compound & symmetry & method & average volume per atom [Å³/atom] \\
\hline
ordered SnS0.2Se0.4Te0.4 & R3m & r2SCAN meta-GGA & 29.1 \\
ordered Sn2Te2Se0.5S0.5 & P2/m & rVV10 & 30.6 \\
C1 Cd1 Sc1 Y2 & P4/mmm & DFT (PBEsol) & 21.5 \\
Br3 Cl2 H3 I1 Li3 & Cm & DFT-LDA & 20.3 \\